First-principles data

rev-vdW-DF2 gives HfS2Cl2 in C2/m (remark: without LO-TO splitting) an ω_max(Γ) of 507 cm⁻¹.
HISS predicts that the (001) surface of Fr5HF4 in I4/m (12.3 Å film) has a CBM depth below vacuum of 0.55 eV.
HISS predicts that strontium-site lanthanum (LaSr) in PtSrBa3 in R-3m (1 in 7) has a DOS within ~0.4 eV of EF of 0.669 states/eV per atom.
HISS gives the (11-20) surface of AuSrAs in P63/mmc (4.5 Å film) a computed direct band gap of 1.566 eV.
r2SCAN meta-GGA predicts that the (110) surface of CrTa5 in C2/m (9.1 Å film) has a computed bandgap of 0.00 eV.
PET-OMat-S (machine-learned potential) gives the neutral hydrogen interstitial (H_i) in Nb5B2As in Fmmm (32-atom cell, from the pure elements) a defect formation enthalpy ΔHf of -0.50 eV.
HSE06 hybrid DFT predicts that the (010) surface of Ni3PdCo in Cm (5.1 Å film) (remark: doubtful: the cells may be in different spin or electronic states, so their differences needn't come from the stated change) has a DOS within ~0.2 eV of EF of 0.229 states/eV per atom, a spin polarization near EF of 11.76 % and a largest single-site spin moment (m_max) of 2.387 Bohr magnetons.
DFT-LDA predicts that the (100) surface of ZnNaAsO4 in I-4 (7.7 Å film) (remark: doubtful: it includes the strain energy of another functional's geometry) has a surface energy per unit area of 0.82 J/m^2.
HSE06 hybrid DFT predicts that Cl substituting for Se in Ag2ZnGeSe4 in I-4 (1 in 16) has a lattice parameter along the a axis of 6.015 angstrom, a unit cell dimension c of 11.24 angstrom, a doped-site bond distance d_avg, averaged over the 4 nearest neighbours of 2.721 angstrom and a lattice volume change on a per-atom basis of 1.079 %.
r2SCAN meta-GGA predicts that Sn3Pt2MgSr2 in Cm has a formation energy of -0.81 eV/atom.
r2SCAN meta-GGA predicts that phosphorus-site nitrogen (NP) (next to 1 Ga and 3 In) in GaIn4P2As3 in P1 (1 in 6) has a substitution energy E_sub of 1.26 eV.
HSE06 hybrid DFT predicts that Co5Hf4Y in P4/mmm has a DOS within ~0.2 eV of EF of 0.314 states/eV per atom, a spin polarization near EF of 54.61 % and a largest single-site spin moment (m_max) of 1.663 Bohr magnetons.
r2SCAN meta-GGA predicts that neutral hafnium on the rhodium site (HfRh) in Al2Cu2NiRhHf2 in P-4m2 (32-atom cell, from the pure elements) has a defect formation enthalpy ΔHf of 4.03 eV.
DFT (PBEsol) predicts that TiOsRuSi in F-43m has a computed bandgap of 0.00 eV.
HSE06 hybrid DFT predicts that Mg substituting for Zn (site 1 of 4) in Cd3Zn4O7 in Cm (1 in 12) (remark: doubtful: it includes the strain energy of another functional's geometry) has a substitution energy E_sub of -2.39 eV.
DFT (PBEsol) predicts that the (010) surface of Cd2Rb2OSe2 in C2/m (10.6 Å film) has an ionization potential (IP) of 4.65 eV.
GAM gives arsenic-site silicon (SiAs) in In4NP2As in Pm (1 in 4) a computed energy of the lowest unoccupied state relative to the highest occupied state of 0.000 eV.
r2SCAN meta-GGA predicts that the (010) surface of In4La3Mg2 in C2/m (5.0 Å film) has a DOS within ~0.2 eV of EF of 0.961 states/eV per atom.
PET-OMat-S (machine-learned potential) gives the (101) surface of AlFe4Hf5 in P4/mmm (12.2 Å film) a surface energy per unit area of 2.21 J/m^2.
HSE06 hybrid DFT predicts that the neutral hydrogen interstitial (H_i) in In2CdGeO6 in R3 (40-atom cell) has a computed largest eigenvalue gap in the neighborhood of the Fermi level of 2.409 eV and a computed energy of the lowest unoccupied state relative to the highest occupied state of 0.000 eV.
DFT (PBEsol) gives the (11-20) surface of RhNbBaO6 in P312 (10.5 Å film) (remark: doubtful: the cells may be in different spin or electronic states, so their differences needn't come from the stated change) a magnetic moment of 0.00 μB/atom.
r2SCAN meta-GGA predicts that the (100) surface of Hg4CdS2Se3 in I-4m2 (8.5 Å film) has an average nearest-neighbor distance ⟨dNN⟩ of 2.549 angstrom, a separation of the film's two opposite outermost atomic planes of 7.293 angstrom and a shortest interatomic distance of 2.477 angstrom.
r2SCAN meta-GGA gives a (100) film of MoV3 (about 9 Å thick ({100} on the underlying cubic axes), with Nb for the outermost V) a DOS within ~0.2 eV of EF of 1.085 states/eV per atom.
r2SCAN meta-GGA predicts that the (001) surface of Mg2C3 in Pnnm (7.4 Å film) has a CBM depth below vacuum of 2.39 eV.